Simulation summary

compound; space group; case; functional; remark; result
CoTa2O6; P42/mnm; neutral Co-on-Ta antisite, 36-atom cell; DFT (PBEsol); -; "total magnetic moment per cell 14 μB; maximum local spin moment 2.752 μB"
B3 AlP; -; neutral missing Al atom, calculated in a cell of 54 atoms; DFT (PBEsol); -; "average outward movement of the atoms coordinating the defect site -0.062 Å; max. displacement of host atoms 0.062 Å"
TaMoN2; P3; vanadium at the Mo position (site 2 of 3), site fraction 1/9; DFT (PBEsol); -; substitution energy E_sub -1.80 eV
2H-WSSe; P63mc; 2D sheet, 1-layer-thick film; r2SCAN+rVV10; doubtful; electron affinity χ 3.33 eV
SrGeMoO6; P312; -; DFT (PBE); doubtful; wavenumber of the lowest-lying optical phonon at the Brillouin zone centre (negative if imaginary) -43.60 1/cm
AgAlSeS; I212121; -; DFT (PBEsol); -; "calculated density 4.575 g/cm3; mean distance to the closest neighbouring atom 2.363 Å; a 5.685 Å; cell length b 5.843 Å; lattice constant c 10.74 Å; mean bond length at the Se site for 4-fold coordination 2.507 Å"
MgZnSSe(11-20) slab; P3m1; film thickness 10.1 Å; HSE06@PBE; -; electron affinity χ 3.35 eV
2H-WS2; P63/mmc; neutral S vacancy, 24-atom cell, S-rich; SevenNet-0 (machine-learned potential); doubtful: it includes the strain energy of another functional's geometry; energy of formation 3.03 eV